[transition-state theory on r²SCAN+rVV10] amorphous ZrO2, reaction Zr-O + H2O → Zr-OH + H-O of one molecule with one Zr-O bond, at one 1.99 Å bond picked for a low transition state, with the attacked Zr bonded to 6 O, and the leaving O to 2 Zr at an angle of 119° to the bond (remark: not checked against measurements; a learned potential made the glass; other bonds change too; the search is unsure in glasses with a metal; rough, as the saddle's unstable mode wasn't resolved; the attacked bond doesn't fully break; no tunnelling or back reaction): log10 of the rate constant in s⁻¹ (once the molecule is beside the bond, 400 °C) = 12.0, log10 of the rate per bond in s⁻¹ (in equilibrium with the gas at 1 bar, 400 °C) = 6.9, log10 of the rate constant in s⁻¹ (once the molecule is beside the bond, 900 °C) = 12.4, log10 of the rate per bond in s⁻¹ (in equilibrium with the gas at 1 bar, 900 °C) = 5.9
[transition-state theory on r²SCAN+rVV10] boron-doped amorphous silica (4 B per 15 Si, Si30B8O72 supercell), reaction B-O + HF → B-F + H-O of one molecule with one B-O bond, one representative bond, r = 1.36 Å, attacked atom B (neighbors O ×3), leaving atom O (neighbors B ×1, Si ×1, bond angle 143°) (remark: not checked against measurements; the glass is a bond-switching model; may be several orders of magnitude too high; no tunnelling or back reaction): log10 of the rate constant in s⁻¹ (once the molecule is beside the bond, 25 °C) = -4.8, log10 of the rate per bond in s⁻¹ (in equilibrium with the gas at 1 bar, 25 °C) = -5.2
[BEEF-vdW + harmonic transition-state theory on rescaled rev-vdW-DF2 geometries and vibrations] C diffusion into the Si-terminated NiSi2(111) surface, 2.0 C nm⁻², initial state: lowest-energy site ≤ 2.58 Å deep, final state: lowest-energy site 2.58–5.16 Å deep (remark: not checked against measurements): log10 of the rate constant in s⁻¹ (200 °C) = 3.0, log10 of the rate constant in s⁻¹ (300 °C) = 4.8, log10 of the rate constant in s⁻¹ (400 °C) = 6.0
[transition-state theory on r²SCAN+rVV10] low-k organosilicate glass (SiCOH) with a 2:3 CH3:Si ratio (Si27C18O45H54 supercell), reaction Si-O + HF → Si-F + H-O of one molecule with one Si-O bond, scissile bond of 1.64 Å chosen to give a low-energy transition structure, attacked Si center bearing 3 O and 1 C, departing O 2-fold coordinated by Si with a bond angle of 127° (remark: not checked against measurements; the glass is a bond-switching model; may be several orders of magnitude too high; no tunnelling or back reaction): log10 of the rate constant in s⁻¹ (once the molecule is beside the bond, 25 °C) = -4.3, log10 of the rate per bond in s⁻¹ (in equilibrium with the gas at 1 bar, 25 °C) = -4.7